{"formula": "trigonal Mg₃SeS₂", "sg": "P3̄m1", "xc": "r2SCAN with spin-orbit coupling", "VB-edge spin splitting Δ_v from r2SCAN [meV]": 0.000, "linear-in-k spin-splitting parameter of the valence band edge from r²SCAN [eV Å]": 0.00, "Rashba-like share of the spin pattern at the top of the valence band (r2SCAN meta-GGA) [%]": 0.00, "r2SCAN spin splitting at the conduction band minimum [meV]": 0.000, "linear spin-splitting coefficient at the conduction band minimum (r2SCAN) [eV Å]": 0.00}
{"formula": "wurtsalt ZnZrN₂", "sg": "P3m1", "xc": "r2SCAN with spin-orbit coupling", "VB-edge spin splitting Δ_v from r2SCAN [meV]": 0.000, "linear-in-k spin-splitting parameter of the valence band edge from r²SCAN [eV Å]": 0.03, "Rashba-like share of the spin pattern at the top of the valence band (r2SCAN meta-GGA) [%]": 0.00, "r2SCAN spin splitting at the conduction band minimum [meV]": 0.000, "linear spin-splitting coefficient at the conduction band minimum (r2SCAN) [eV Å]": 0.07}
{"formula": "trigonal Tl₂SnP₂S₆", "sg": "P3̄m1", "xc": "r2SCAN with spin-orbit coupling", "VB-edge spin splitting Δ_v from r2SCAN [meV]": 0.000, "linear-in-k spin-splitting parameter of the valence band edge from r²SCAN [eV Å]": 0.00, "Rashba-like share of the spin pattern at the top of the valence band (r2SCAN meta-GGA) [%]": 0.00, "r2SCAN spin splitting at the conduction band minimum [meV]": 0.000, "linear spin-splitting coefficient at the conduction band minimum (r2SCAN) [eV Å]": 0.00}
{"formula": "tetragonal CuIn₃P₂Te₂", "sg": "P4̄m2", "xc": "r2SCAN with spin-orbit coupling", "VB-edge spin splitting Δ_v from r2SCAN [meV]": 0.000, "linear-in-k spin-splitting parameter of the valence band edge from r²SCAN [eV Å]": 0.25, "Rashba-like share of the spin pattern at the top of the valence band (r2SCAN meta-GGA) [%]": 0.00, "r2SCAN spin splitting at the conduction band minimum [meV]": 0.000, "linear spin-splitting coefficient at the conduction band minimum (r2SCAN) [eV Å]": 0.10}